DFT results

r²SCAN+rVV10 with HSE06 band edges run on Hg2BeTe3 in Cmc21, Al at the Be position (Al_{Be}) finished: (+/0) donor level above the valence band = 1.21 eV, (+/0) donor level below the conduction band = 0.01 eV